{"compound": "alpha-Al2O3", "system": "Fe at the Al position (Fe_{Al}), most stable geometry for each charge state", "method": "HSE", "remark": "the supercell may bias an open shell's anisotropy; not checked against measurements", "lowest principal value of the elastic dipole (positive if it expands the crystal) (charge -1, Fermi level at the valence band top) [eV]": 4.7, "middle principal value of the elastic dipole (positive if it expands the crystal) (charge -1, Fermi level at the valence band top) [eV]": 14.0, "highest principal value of the elastic dipole (positive if it expands the crystal) (charge -1, Fermi level at the valence band top) [eV]": 15.2}
{"compound": "gas-phase reaction e + SiHBr2I → SiHBrI + Br⁺ + 2e", "method": "B2GP-PLYP-D3(BJ)//ωB97X-D3(BJ)", "remark": "not checked against measurements", "thermochemical threshold energy at 0 K [eV]": 15.43}
{"compound": "bare Si(100), with buckled dimers (p(2×2)) versus amorphous Si3N4 with 4.3 NH2 and 4.3 NH per nm²", "system": "initial uptake of BCl3 with no inhibitor, precursor pressure of 10 Pa", "method": "transition-state theory on HSE06-D3(BJ)//r²SCAN+rVV10 (no better than guessing on published processes)", "remark": "r2SCAN+rVV10 missed its lab check on sticking probabilities; first steps on ideal surfaces, not a film's selectivity; one patch of a glass that a learned potential made; the limits are for a further step that takes 1 s or no time; the slab has a lower form; this approach missed its lab check on selectivity; uptake on bare Si may be too high", "lower limit of log10 of the uptake rate on bare Si over that on Si3N4 (600 °C)": -2.5, "upper limit of log10 of the uptake rate on bare Si over that on Si3N4 (600 °C)": 0.0}
{"compound": "interstitial fluorine just below the Al/Ir-terminated (110) surface of IrAl", "system": "weakest-bound F at 9.8 atoms/nm² (5/cell), most stable site at 2.15–4.3 Å depth, others still adsorbed", "method": "rev-vdW-DF2", "remark": "the layer reconstructs the surface, and other reconstructions may be lower; a whole plane shifted sideways, so it may depend on the slab's size; metastable, as a structure with a displaced host atom lies over 1 eV lower", "height of F above the clean surface's top atoms [Å]": -2.76, "distance from F to the nearest Al [Å]": 1.79, "distance from F to the nearest other F of the layer [Å]": 4.89, "Bader charge of F [e]": -0.93}